DFT results

r2SCAN predicts that the neutral lanthanum vacancy (next to 1 Sb, 3 Se and 2 Sn) in La4SnSbSe2 [#10] (supercell size: 32 atoms, reference: pure elements) has a defect formation energy of 4.0 eV.

v2-sregTM gives a (100) film of Sc5HfN4 (about 13 Å thick (on the ordered crystal's own axes), with Bi for the outermost Sc) a work function of 3.8 eV.

r2SCAN gives Ba substituting for Sr in SrB6 [Pm-3m] (1 in 8) a lattice constant a of 4.201 Å, a mean distance from the doped site to its 24 nearest neighbours of 3.101 Å and a change in volume per atom of 0.736 %.

HSE12s gives the (10-11) surface of Au3SnBi3 [R-3] (13.6 Å film) (remark: doubtful: it includes the strain energy of another functional's geometry) a surface energy of 0.2 J/m².

WC predicts that Li2ZnSiSeSTe2 [#1] (remark: doubtful) has a mean electron mass of 0.29 electron masses.

HLE17 gives a free-standing 2D crystal of SnP2O6F2 [#147] (2 layers thick) an electron affinity of 5.7 eV.

r2SCAN gives a neutral molybdenum-on-iodine antisite (site 2 of 4) in molybdenum triiodide [#59] (supercell of 32 atoms, under molybdenum-rich conditions) (remark: doubtful: it includes the strain energy of another functional's geometry) a defect formation energy of 3.6 eV.

r2SCAN predicts that Y3PtZn2 [P-3m1] has a lattice constant a of 4.974 Å and a lattice constant c of 6.142 Å.

PBEsol predicts that the Mg2Rh3In(100) surface [#65] (film 11.0 angstroms in thickness) has a density of states within about 0.2 eV of the Fermi level of 0.532 states/eV per atom.

PBEsol gives the neutral aluminum vacancy in Na2H4AlO4Cl [#129] (calculated in a cell of 48 atoms) a mean outward shift of the defect site's first shell of neighbours of -0.221 Å and a largest shift of a host atom of 2.144 Å.

r2SCAN gives Mg2Cd4SeTe5 [Pmm2] a lattice constant a of 4.575 Å, a lattice constant b of 4.576 Å and a lattice constant c of 19.27 Å.

rVV10 predicts that substitutional tellurium on the iodine site in gold(I) iodide [#67] (1-in-16 replacement) (remark: doubtful: the moment doesn't fit the electron count, so bands are partly filled on this k-mesh) has a calculated widest gap near the Fermi level of 0.830 eV and a calculated gap between filled and empty levels of 0.000 eV.

HSE06 predicts that MgCu2In [#225] (remark: doubtful: it includes the strain energy of another functional's geometry) has an energy of formation of -0.1 eV per atom.

r2SCAN gives the Ti4Mo(100) surface [#87] (film 7.2 angstroms in thickness) a density of states within about 0.2 eV of the Fermi level of 1.371 states/eV per atom.

HSE06 gives the Cs2Li3I5(010) surface [#12] (film 7.0 angstroms in thickness) an electron affinity of 1.6 eV.

MACE-MPA-0 (machine-learned potential) predicts that Zr3FeCo2Ga3 [#189] has an elastic constant C44 of 77.22 GPa, a highest zone-centre vibration of the computed cell of 209.5 cm⁻¹, an energy of mixing from ZrCoGa and ZrFeGa in the P-62m structure of -3.276 meV/atom, a Poisson's ratio (Hill average) of 0.329, a longitudinal speed of sound in a polycrystal of 5.170 km/s and a transverse speed of sound in a polycrystal of 2.610 km/s.